formula	symmetry	case	method	remark	result
rhombohedral Mg₄IrCu₂	No. 166	(0001) slab, slab thickness = 7.0 Å	r²SCAN	-	density of electronic states g(E) within roughly 0.2 eV on either side of the Fermi level 0.602 states/eV per atom
CaCuO2	P4/mmm	Hf substituting for Ca, 1 in 8	PBEsol+DMFT	-	highest long-lived on-site d-electron moment in the paramagnetic (PM) phase 0.094 μ_B; largest instantaneous d-shell moment m_inst 0.666 μ_B
hexagonal Y₃PtIn₅	No. 189	(10-10) slab, slab thickness = 19.2 Å	LDA	doubtful: it includes the strain energy of another functional's geometry	specific surface energy 1.27 J m⁻²
monoclinic Ba₂SiTe₄	No. 11	Sr_Ba (site 2 of 2), substitution level 1/8	r²SCAN	-	calculated largest energy gap near the Fermi level 1.467 eV; calculated energy separation between the highest filled and lowest empty states 1.467 eV
orthorhombic ZrMo₂ReS₈	No. 25	Fe_Mo (site 2 of 2), substitution level 1/4	r2SCAN+D3(BJ)	-	lattice parameter along the a axis 3.279 Å; unit-cell parameter b 12.00 Å; c-axis lattice parameter 5.610 Å; mean dopant–neighbour distance over the 6 closest atoms 2.328 Å; atomic volume change ΔΩ/Ω0 -1.127 %
hexagonal AgIn₃	No. 187	(11-20) slab, slab thickness = 4.8 Å	r²SCAN	-	WF 4.22 eV
orthorhombic Ti₃GaC	No. 65	v_Ga⁰, 30-atom supercell	r²SCAN	-	density of electronic states g(E) within roughly 0.4 eV on either side of the Fermi level 0.696 states/eV per atom
rhombohedral KBiTe₂	No. 166	(11-20) slab, slab thickness = 6.8 Å	TM	-	conduction band minimum below the vacuum level 3.47 eV
CaAu4Cd2	I4/mmm	-	HSE12	-	density of electronic states g(E) within roughly 0.2 eV on either side of the Fermi level 0.226 states/eV per atom
hexagonal BaCrS₃	No. 194	(10-10) slab, slab thickness = 11.4 Å	PBEsol	-	magnetic moment per atom 0.36 μB/atom
trigonal Ti₆Pb₂O	No. 164	(10-10) slab, slab thickness = 15.4 Å	LDA	-	density of electronic states g(E) within roughly 0.2 eV on either side of the Fermi level 1.150 states/eV per atom
H4NI	P4/nmm	neutral H vacancy, 48-atom cell	DD-RSH-CAM	doubtful	calculated largest energy gap near the Fermi level 3.299 eV